First-principles data

We ran DFT-PBEsol on a sheet of VWS2Se2 (remark: doubtful) and found that its work function is 4.74 eV.
We ran DFT-PBEsol on Na2AgI3 [P-3m1, No. 164] and found that its mean electron mass is 0.23 electron masses.
We ran PBE0 on GaBNP [P-6m2, No. 187] and found that its computed band gap is 1.29 eV.
When B2 AuCd [Pm-3m] is calculated with DFT-PBEsol, the density of states within about 0.2 eV of the Fermi level is 0.248 states/eV per atom and the mean Fermi velocity is 15.30 10⁵ m/s.
When GeSi2N4 [Pm] is calculated with GFN1-xTB (tight binding), the volume is 11.8 Å³ per atom.
We ran PW91 on YScAs2 [P4/mmm, No. 123] and found that its energy of formation is -1.46 eV per atom.
We ran DFT-PBEsol on Cs3ZnCl5 [I4/mcm] (+1.5% uniaxial strain along [100], other dimensions held) and found that its mean electron mass is 0.42 electron masses.
We ran DFT-r2SCAN on Ca4PBiO [I4mm, No. 107] and found that its volume is 24.4 Å³ per atom.
We ran PET-MAD-S 1.6 (machine-learned potential) on HfZrC2 [P4/mmm] (-3.6% uniaxial strain along [001]) and found that its lowest optical phonon at the zone centre (negative if imaginary) is 173.1 cm⁻¹.
We ran DFT-HSE06 on TiGe [F-43m, No. 216] (remark: doubtful: the step to a band edge, which was taken from another method's bands, may not hold here) and found that its computed band gap is 0.65 eV.
We ran PET-OMat-S (machine-learned potential) on ZrHfN2 [P4/mmm] (on the lattice of ZrTiN2) and found that its elastic constant C44 is 108.3 GPa, its Poisson's ratio (Hill average) is 0.302, its longitudinal speed of sound in a polycrystal is 7.113 km/s, its transverse speed of sound in a polycrystal is 3.789 km/s and its elastic Debye temperature is 566.2 K.
When GaSb [Cmcm, No. 63] (P = 2 GPa) is calculated with DFT (LDA), the volume is 21.9 Å³ per atom.